First-principles data

Mo(110), with half a layer of O in threefold hollows (2×1), surface Mo atom (bonded to 2 O and 10 Mo, and to S of the adsorbate; 1.1 Å below the adsorbate-free surface's top heavy atom) beside reacted EtSH (split into C2H5S (on Mo) and H (on Mo)), coverage 0.89 per nm² by r2SCAN on r2SCAN+rVV10 geometries (remark: other products may be lower) => ground-state q_Bader(Mo) 0.74 e, net Bader charge of the core-ionized molybdenum atom, core-hole charge included 0.27 e